Simulation summary

Lu4(Te4O10)(SO4)4 (P-1) by DFT-r2SCAN → hole effective mass at 5° from the normal to the ab plane 4.9 m0, effective mass of holes at 8° to the bc-plane normal 9.2 m0, hole effective mass mh* at 8° from [010] 22 m0
ScAu2Sn (Fm-3m), 197Au Mössbauer spectrum by DFT-r2SCAN → electric quadrupole splitting at the gold nucleus 0.00 mm/s
Dy6Ni2Sn (Immm) by DFT-r2SCAN → CIE L* 77, colour parameter a* 3, b* coordinate in CIELAB colour space 2, chroma (C*ab) 3
InIrSr3 (Pmmn) by DFT-r2SCAN → intraband plasma frequency 2.44 eV, rms band velocity at the Fermi level 3.33 ×10⁵ m/s, ρ0 × λ 31.1 ×10⁻¹⁶ Ω m², lowest Drude plasma frequency 1.72 eV, largest intraband plasma frequency 2.77 eV, electrical resistivity times electron mean free path (ρ·λ) for transport along the best axis 24.2 ×10⁻¹⁶ Ω m²
Ga2Cu2Pd (C2/m) by DFT-r2SCAN → CIE L* 83, colour parameter a* 1, b* coordinate in CIELAB colour space 8, chroma (C*ab) 8
Ag3SrS3 (R-3) by DFT-r2SCAN → real part of the dielectric function at 633 nm 3.3, dielectric loss factor ε″ at 633 nm wavelength 0.28
IrRhMnV (Pmmm) by DFT-r2SCAN → N(EF) including spin-orbit coupling 0.95 per eV per atom, spin-orbit-corrected cohesive energy E_coh 5.33 eV per atom
Rh4Zn2GaSn (P4/mmm) by DFT-r2SCAN → real part of the dielectric function at 633 nm 4.1, dielectric loss factor ε″ at 633 nm wavelength 19
Bi12Ni4Ba (Im-3) by r²SCAN+rVV10 → ε″ (interband, 0.5 eV) 83, ε″ (interband, 0.75 eV) 45, ε″ (interband, 1 eV) 40, ε″ (interband, 1.25 eV) 46, ε″ (interband, 1.5 eV) 41, ε″ (interband, 2 eV) 23
AuPt3B (R-3m) by DFT-r2SCAN → ε″ (interband, 3 eV) 12, ε″ (interband, 5 eV) 7.3
ZnCuPd2 (Fm-3m) by DFT-r2SCAN (remark: metallic, and in good metals electrons carry most of the heat) → B/G 2.74, speed of longitudinal sound waves 4.90 km/s, S-wave velocity VS 2.43 km/s, average speed of sound 2.72 km/s, ΘD 340 K, κ_min 0.96 W/(m·K)
K4PaO5 (P-1) by DFT-r2SCAN → hole effective mass mh* at 20° to the [011] axis 17 m0, effective mass of holes at 12° to the bc-plane normal 24 m0, hole effective mass mh* at 9° to the [01−1] axis 26 m0